DFT results

At the r2SCAN molecular dynamics level, the recoil ejection of C from the surface of bare 4H-SiC(11-20) (C atom 1.56 Å below the topmost atom, with 4 C-Si bonds to the surface, 17.77 eV recoil along the outward surface normal, 1.07 nm² cell, 0 K, single trajectory) shows a height of the C atom above its initial position at 37.7 fs of 3.56 Å, a height of the C atom above its initial position at 45.92 fs of 4.02 Å, a height of the C atom above its initial position at 58.26 fs of 4.54 Å and a height of the C atom above its initial position at 72.76 fs of 5.03 Å.